First-principles data

bare (-111) surface of monoclinic ZrO<sub>2</sub>, top Zr atom (originally bonded to 6 O) carrying 4 OCH3 (the surface has 4 H on its O atoms), 1.33 nm² slab cell; r²SCAN+rVV10 (remark: a state may be metastable); outward movement of the Zr atom 0.34 Å; number of unbroken bonds between the Zr atom and the surface 4